Task: estimate the PBE0-D3(BJ)//ωB97X-D3(BJ) result for the gas-phase dissociative electron attachment e⁻ + Si(OtBu) → Si + OtBu⁻ (remark: not checked against measurements).
Answer: thermochemical threshold energy at 0 K 2.81 eV

Task: estimate the PBE0-D3(BJ)//ωB97X-D3(BJ) result for the gas-phase ion-pair formation e⁻ + InMe2(SiH3) → InMe(SiH3)⁺ + CH3⁻ + e⁻ (remark: not checked against measurements).
Answer: thermochemical threshold energy at 0 K 8.55 eV

Task: estimate the ωB97M-V//ωB97X-D3(BJ) result for the reaction CuCl(N2)(g) + e⁻ → CuCl(g) + N2⁺(g) + 2e⁻ (remark: not checked against measurements).
Answer: thermochemical threshold energy at 0 K 16.90 eV

Task: estimate the PBE0-D3(BJ)//ωB97X-D3(BJ) result for the gas-phase dissociative ionization e⁻ + GeH(CF3) → GeH + CF3⁺ + 2 e⁻ (remark: not checked against measurements).
Answer: thermochemical threshold energy at 0 K 11.64 eV